When a (100)-oriented surface of In₂Al₂S₅O (space group C2) (4.5-Å-thick slab) is calculated with DFT-PBEsol, the surface energy is 0.53 J/m2.

We ran DFT-PBEsol on a neutral Hf vacancy (site 2 of 2) in Hf₂GeSiO₈ (space group I4̄m2) (48-atom host supercell) and found that its net spin moment of the cell is 4 μB and its largest spin moment on one atom is 0.311 μB.

We ran PW91 on a (0001)-oriented surface of Fe-Co compound FeCo₂ (space group P3̄m1) (6.2-Å-thick slab) and found that its magnetic moment is 2.02 μB/atom.

When a Pb atom occupying a Ga lattice site in Ga₄Sb₃P (space group P4̄3m) (site fraction 1/16) is calculated with DFT-PBEsol, the substitution energy is 1.31 eV.